First-principles data

| crystal | case | theory | remark | result |
|---|---|---|---|---|
| neutral P atom interacting with a neutral Mo atom in vacuum | lowest-energy state found, with respect to the isolated atoms | scalar-relativistic PBE0 | not checked against measurements | interatomic potential at 1.8 Å -1.233 eV; interatomic potential at 2 Å -2.773 eV |
| an isolated pair of neutral Ga and Tc atoms | lowest electronic state found, relative to the separate atoms | scalar-relativistic PBE0 | not checked against measurements | interatomic potential at 0.3 Å 8431.2 eV; interatomic potential at 0.35 Å 5668.5 eV; interatomic potential at 0.4 Å 3920.4 eV; interatomic potential at 0.45 Å 2814.1 eV; interatomic potential at 0.5 Å 2070.1 eV; interatomic potential at 0.6 Å 1084.9 eV |
| neutral S atom interacting with a neutral Cu atom in vacuum | lowest-energy state found, with respect to the isolated atoms | scalar-relativistic ωB97M-V | not checked against measurements | interatomic potential at 0.2 Å 8810.1 eV; interatomic potential at 0.25 Å 5505.8 eV; interatomic potential at 0.3 Å 3586.9 eV; interatomic potential at 0.35 Å 2404.0 eV; interatomic potential at 0.4 Å 1668.7 eV; interatomic potential at 0.45 Å 1201.2 eV |
| neutral Na atom interacting with a neutral Kr atom in vacuum | lowest-energy state found, with respect to the isolated atoms | scalar-relativistic Hartree-Fock | not checked against measurements | interatomic potential at 1.8 Å 5.407 eV; interatomic potential at 2 Å 2.753 eV; interatomic potential at 2.2 Å 1.454 eV; interatomic potential at 2.4 Å 0.820 eV; interatomic potential at 2.6 Å 0.503 eV; interatomic potential at 2.8 Å 0.337 eV |
| neutral Zr atom interacting with a neutral Lu atom in vacuum | lowest-energy state found, with respect to the isolated atoms | scalar-relativistic ωB97M-V | not checked against measurements | interatomic potential at 0.8 Å 573.3 eV; interatomic potential at 0.9 Å 349.3 eV; interatomic potential at 1 Å 215.4 eV; interatomic potential at 1.1 Å 135.0 eV; interatomic potential at 1.2 Å 86.09 eV; interatomic potential at 1.3 Å 55.40 eV |
| an isolated pair of neutral Cu and Cs atoms | lowest electronic state found, relative to the separate atoms | scalar-relativistic ωB97M-V | not checked against measurements; the basis may hold a barely bound electron too tightly | interatomic potential at 0.4 Å 4518.6 eV |
| neutral Cs atom interacting with a neutral La atom in vacuum | lowest-energy state found, with respect to the isolated atoms | scalar-relativistic Hartree-Fock | not checked against measurements | interatomic potential at 0.35 Å 10912.0 eV; interatomic potential at 0.4 Å 7525.1 eV; interatomic potential at 0.45 Å 5377.4 eV; interatomic potential at 0.5 Å 3850.8 eV; interatomic potential at 0.6 Å 2121.5 eV; interatomic potential at 0.7 Å 1304.2 eV |
| an isolated pair of neutral K and Pt atoms | lowest electronic state found, relative to the separate atoms | scalar-relativistic Hartree-Fock | not checked against measurements; lacks spin-orbit coupling, which matters here | interatomic potential at 1 Å 149.8 eV; interatomic potential at 1.1 Å 95.92 eV; interatomic potential at 1.2 Å 62.19 eV; interatomic potential at 1.3 Å 40.42 eV; interatomic potential at 1.4 Å 26.20 eV; interatomic potential at 1.5 Å 16.94 eV |
| an isolated pair of neutral Cd and I atoms | lowest electronic state found, relative to the separate atoms | scalar-relativistic Hartree-Fock | not checked against measurements | interatomic potential at 2.4 Å -0.571 eV; interatomic potential at 2.6 Å -1.053 eV |
| neutral Rh atom interacting with a neutral Pb atom in vacuum | lowest-energy state found, with respect to the isolated atoms | scalar-relativistic r2SCAN | not checked against measurements | interatomic potential at 0.4 Å 8235.5 eV; interatomic potential at 0.45 Å 5751.8 eV; interatomic potential at 0.5 Å 4144.1 eV; interatomic potential at 0.6 Å 2307.8 eV; interatomic potential at 0.7 Å 1335.9 eV; interatomic potential at 0.8 Å 790.1 eV |
| neutral Si atom interacting with a neutral W atom in vacuum | lowest-energy state found, with respect to the isolated atoms | scalar-relativistic LDA | not checked against measurements; lacks spin-orbit coupling, which matters here | interatomic potential at 0.9 Å 181.2 eV; interatomic potential at 1 Å 113.9 eV; interatomic potential at 1.1 Å 71.46 eV; interatomic potential at 1.2 Å 44.86 eV; interatomic potential at 1.3 Å 27.75 eV; interatomic potential at 1.4 Å 16.60 eV |
| neutral Br atom interacting with a neutral La atom in vacuum | lowest-energy state found, with respect to the isolated atoms | scalar-relativistic PBE0 | not checked against measurements | interatomic potential at 0.7 Å 944.3 eV; interatomic potential at 0.8 Å 569.2 eV; interatomic potential at 0.9 Å 360.5 eV; interatomic potential at 1 Å 239.1 eV; interatomic potential at 1.1 Å 162.8 eV; interatomic potential at 1.2 Å 112.0 eV |
| neutral K atom interacting with a neutral Te atom in vacuum | lowest-energy state found, with respect to the isolated atoms | scalar-relativistic r2SCAN | not checked against measurements | interatomic potential at 2 Å 3.709 eV; interatomic potential at 2.2 Å 0.801 eV; interatomic potential at 2.4 Å -0.772 eV; interatomic potential at 2.6 Å -1.576 eV |
| an isolated pair of neutral B and W atoms | lowest electronic state found, relative to the separate atoms | scalar-relativistic r2SCAN | not checked against measurements; lacks spin-orbit coupling, which matters here | interatomic potential at 0.7 Å 188.0 eV; interatomic potential at 0.8 Å 110.5 eV; interatomic potential at 0.9 Å 65.56 eV; interatomic potential at 1 Å 39.01 eV; interatomic potential at 1.1 Å 22.90 eV; interatomic potential at 1.2 Å 13.12 eV |
| neutral C atom interacting with a neutral W atom in vacuum | lowest-energy state found, with respect to the isolated atoms | scalar-relativistic ωB97M-V | not checked against measurements | interatomic potential at 0.5 Å 674.5 eV; interatomic potential at 0.6 Å 374.6 eV; interatomic potential at 0.7 Å 213.7 eV |
| neutral C atom interacting with a neutral Ne atom in vacuum | lowest-energy state found, with respect to the isolated atoms | scalar-relativistic ωB97M-V | not checked against measurements | interatomic potential at 0.07 Å 7917.2 eV; interatomic potential at 0.1 Å 4736.5 eV; interatomic potential at 0.125 Å 3330.2 eV; interatomic potential at 0.15 Å 2445.8 eV; interatomic potential at 0.2 Å 1451.9 eV; interatomic potential at 0.25 Å 953.7 eV |
| neutral Ar atom interacting with a neutral Co atom in vacuum | lowest-energy state found, with respect to the isolated atoms | scalar-relativistic PBE0 | not checked against measurements | interatomic potential at 0.5 Å 934.3 eV; interatomic potential at 0.6 Å 522.9 eV; interatomic potential at 0.7 Å 285.7 eV; interatomic potential at 0.8 Å 164.1 eV; interatomic potential at 0.9 Å 100.5 eV; interatomic potential at 1 Å 65.08 eV |
| neutral S atom interacting with a neutral Co atom in vacuum | lowest-energy state found, with respect to the isolated atoms | scalar-relativistic r2SCAN | not checked against measurements | interatomic potential at 0.5 Å 835.7 eV; interatomic potential at 0.6 Å 482.3 eV; interatomic potential at 0.7 Å 274.0 eV |
| neutral Be atom interacting with a neutral Ge atom in vacuum | lowest-energy state found, with respect to the isolated atoms | scalar-relativistic ωB97M-V | not checked against measurements | interatomic potential at 0.35 Å 737.5 eV; interatomic potential at 0.4 Å 538.0 eV; interatomic potential at 0.45 Å 399.4 eV; interatomic potential at 0.5 Å 298.0 eV; interatomic potential at 0.6 Å 168.4 eV; interatomic potential at 0.7 Å 99.59 eV |
| neutral Ne atom interacting with a neutral Cs atom in vacuum | lowest-energy state found, with respect to the isolated atoms | scalar-relativistic r2SCAN | not checked against measurements; the basis may hold a barely bound electron too tightly | interatomic potential at 0.35 Å 2777.2 eV |
| an isolated pair of neutral Rh and Hf atoms | lowest electronic state found, relative to the separate atoms | scalar-relativistic LDA | not checked against measurements | interatomic potential at 0.8 Å 615.1 eV; interatomic potential at 0.9 Å 357.6 eV; interatomic potential at 1 Å 210.1 eV |
| neutral Mo atom interacting with a neutral Ir atom in vacuum | lowest-energy state found, with respect to the isolated atoms | scalar-relativistic Hartree-Fock | not checked against measurements; lacks spin-orbit coupling, which matters here | interatomic potential at 1.1 Å 145.8 eV; interatomic potential at 1.2 Å 89.47 eV; interatomic potential at 1.3 Å 54.66 eV; interatomic potential at 1.4 Å 33.35 eV; interatomic potential at 1.5 Å 20.43 eV; interatomic potential at 1.6 Å 12.71 eV |
| an isolated pair of neutral Si and Pt atoms | lowest electronic state found, relative to the separate atoms | scalar-relativistic ωB97M-V | not checked against measurements | interatomic potential at 0.25 Å 10163.9 eV; interatomic potential at 0.3 Å 6501.8 eV; interatomic potential at 0.35 Å 4370.5 eV; interatomic potential at 0.4 Å 3042.4 eV; interatomic potential at 0.45 Å 2161.8 eV; interatomic potential at 0.5 Å 1562.1 eV |
| an isolated pair of neutral Ar and Cu atoms | lowest electronic state found, relative to the separate atoms | scalar-relativistic MP2 | not checked against measurements | interatomic potential at 1.1 Å 45.26 eV; interatomic potential at 1.2 Å 29.12 eV; interatomic potential at 1.3 Å 18.50 eV; interatomic potential at 1.4 Å 11.61 eV; interatomic potential at 1.5 Å 7.233 eV; interatomic potential at 1.6 Å 4.501 eV |
| neutral Be atom interacting with a neutral Ga atom in vacuum | lowest-energy state found, with respect to the isolated atoms | scalar-relativistic Hartree-Fock | not checked against measurements | interatomic potential at 1.4 Å 6.410 eV; interatomic potential at 1.5 Å 4.333 eV; interatomic potential at 1.6 Å 2.878 eV; interatomic potential at 1.8 Å 1.272 eV; interatomic potential at 2 Å 0.346 eV; interatomic potential at 2.2 Å -0.066 eV |
| neutral V atom interacting with a neutral Cu atom in vacuum | lowest-energy state found, with respect to the isolated atoms | scalar-relativistic CCSD(T) | not checked against measurements | interatomic potential at 0.25 Å 7318.8 eV; interatomic potential at 0.3 Å 4713.6 eV; interatomic potential at 0.35 Å 3207.5 eV; interatomic potential at 0.4 Å 2283.4 eV; interatomic potential at 0.45 Å 1617.2 eV; interatomic potential at 0.5 Å 1131.6 eV |
| an isolated pair of neutral Ni and Sb atoms | lowest electronic state found, relative to the separate atoms | scalar-relativistic LDA | not checked against measurements | interatomic potential at 2.2 Å -3.488 eV |
| an isolated pair of neutral C and Cu atoms | lowest electronic state found, relative to the separate atoms | scalar-relativistic r2SCAN | not checked against measurements | interatomic potential at 0.125 Å 8461.3 eV; interatomic potential at 0.15 Å 6127.7 eV; interatomic potential at 0.2 Å 3474.9 eV; interatomic potential at 0.25 Å 2137.8 eV; interatomic potential at 0.3 Å 1409.5 eV; interatomic potential at 0.35 Å 980.6 eV |
| neutral Ge atom interacting with a neutral Tc atom in vacuum | lowest-energy state found, with respect to the isolated atoms | scalar-relativistic r2SCAN | not checked against measurements; r2SCAN's free Tc atom has a configuration that isn't the lowest in CCSD(T) | interatomic potential at 1 Å 150.2 eV; interatomic potential at 1.1 Å 95.76 eV; interatomic potential at 1.2 Å 61.09 eV; interatomic potential at 1.3 Å 38.65 eV; interatomic potential at 1.4 Å 23.55 eV; interatomic potential at 1.5 Å 13.75 eV |
| neutral Tc atom interacting with a neutral Cs atom in vacuum | lowest-energy state found, with respect to the isolated atoms | scalar-relativistic Hartree-Fock | not checked against measurements | interatomic potential at 0.35 Å 8882.0 eV; interatomic potential at 0.4 Å 6134.2 eV; interatomic potential at 0.45 Å 4432.8 eV; interatomic potential at 0.5 Å 3299.5 eV; interatomic potential at 0.6 Å 1891.8 eV; interatomic potential at 0.7 Å 1100.5 eV |
| neutral K atom interacting with a neutral Sb atom in vacuum | lowest-energy state found, with respect to the isolated atoms | scalar-relativistic ωB97M-V | not checked against measurements | interatomic potential at 0.25 Å 10034.7 eV; interatomic potential at 0.3 Å 6633.0 eV; interatomic potential at 0.35 Å 4476.6 eV; interatomic potential at 0.4 Å 3146.7 eV; interatomic potential at 0.45 Å 2288.8 eV; interatomic potential at 0.5 Å 1716.3 eV |
| neutral Ga atom interacting with a neutral Ir atom in vacuum | lowest-energy state found, with respect to the isolated atoms | scalar-relativistic MP2 | not checked against measurements; lacks spin-orbit coupling, which matters here; less sure, as one determinant describes the pair poorly | interatomic potential at 2.2 Å -2.804 eV |